DFT results

Formula	Space group	Case	Method	Result
Sc3RuGa2Al3	P-62m	-	vdW-DF	electronic density of states near the Fermi level (within about 0.4 eV) 0.596 states/eV per atom
HfZr2TaSe8	C2/m	Sb_{Se} (site 4 of 4), substituted fraction x = 1/16	r2SCAN+D3(BJ)-ATM	electronic density of states near the Fermi level (within about 0.4 eV) 0.342 states/eV per atom
Ag5Se	P-62m	neutral V_{Ag} (next to 10 Ag and 2 Se), calculated in a cell of 36 atoms	PBEsol	electronic density of states near the Fermi level (within about 0.4 eV) 0.196 states/eV per atom
Ca2ScPd4Ge3	P-4m2	Sb_{Ge} (8-fold site), 6.67% Sb-doped	PBEsol	electronic density of states near the Fermi level (within about 0.4 eV) 0.576 states/eV per atom
HfTa5C6	P4/mmm	neutral V_{Ta} (site 1 of 3), calculated in a cell of 48 atoms	r2SCAN	electronic density of states near the Fermi level (within about 0.4 eV) 0.265 states/eV per atom
Hf4GaN2	P21/m	neutral V_{Ga}, calculated in a cell of 28 atoms	r2SCAN	electronic density of states near the Fermi level (within about 0.4 eV) 0.324 states/eV per atom
Ti2CoNiSi2	Pmc21	-	r2SCAN+rVV10	electronic density of states near the Fermi level (within about 0.4 eV) 0.678 states/eV per atom
Mg4Pt2PdAu	R-3m	-	rev-vdW-DF2	electronic density of states near the Fermi level (within about 0.4 eV) 0.332 states/eV per atom
MgZrCo4	F-43m	Sn_{Mg}, substituted fraction x = 1/4	SCAN+rVV10	electronic density of states near the Fermi level (within about 0.4 eV) 0.789 states/eV per atom; spin polarization P close to the Fermi level -39.75 %; total spin magnetic moment of the cell 20.21 Bohr magnetons; max. atomic spin moment m_s 1.571 Bohr magnetons
MgCo6P4	P-6m2	-	LDA	electronic density of states near the Fermi level (within about 0.4 eV) 0.583 states/eV per atom
Zr2Pt3NiSi4	P-4m2	Pd_{Ni}, substituted fraction x = 1/4	mBEEF	electronic density of states near the Fermi level (within about 0.4 eV) 0.352 states/eV per atom
Sr2Pt3Zn4In	C222	-	HISS	electronic density of states near the Fermi level (within about 0.4 eV) 0.301 states/eV per atom
HfZrTi4N6	P3m1	neutral V_{N} (site 5 of 6), calculated in a cell of 48 atoms	r2SCAN+SOC	electronic density of states near the Fermi level (within about 0.4 eV) 0.388 states/eV per atom
TiSi2	P3212	Ca_{Ti}, substituted fraction x = 1/9	HSE06	electronic density of states near the Fermi level (within about 0.4 eV) 0.358 states/eV per atom
La2PdZnAs2O2	P-4m2	neutral V_{O} (site 2 of 2), calculated in a cell of 32 atoms	r2SCAN	electronic density of states near the Fermi level (within about 0.4 eV) 0.365 states/eV per atom
MoWFe6Si4	I4/mmm	-	GAM	electronic density of states near the Fermi level (within about 0.4 eV) 0.653 states/eV per atom; WFe3Si2–MoFe3Si2 mixing energy (P4/mmm endmembers as reference) 0.174 meV atom⁻¹